When trigonal V₃NbAl₂N₂ [P3m1] (biaxial ε∥ = +3%, (11-20) plane) is calculated with DFT-r2SCAN, the computed electronic band gap is 0.00 eV. We ran r2SCAN+rVV10 on tetragonal Zn₂SnMg₂Se₅ [I4mm] and found that its computed electronic band gap is 0.00 eV. We ran SOGGA on tetragonal Ti₃Cu₄ [I4/mmm] (+1.5% uniaxial deformation along [110], cell otherwise fixed) and found that its computed electronic band gap is 0.00 eV. We ran HSE06+D3(BJ) on trigonal Nb₂Re₂S₅Te₃ [P3m1] and found that its computed electronic band gap is 0.00 eV. When In2AlGaSe4 [P1] (+1.6% biaxial strain in the (010) plane) is calculated with TM, the computed electronic band gap is 0.42 eV. When In2BiS4 [Imma] (+4.5% uniaxial strain along [010]) is calculated with DFT-HSE06, the computed electronic band gap is 0.00 eV. We ran DFT-HSE06 on hexagonal BaRh₃Ge₂ [P6/mmm] and found that its computed electronic band gap is 0.00 eV. We ran PBEsol+DMFT on tetragonal FeTi₂Ga₂ [P4/mbm] (biaxial ε∥ = -1.5%, (001) plane) and found that its computed electronic band gap is 0.00 eV.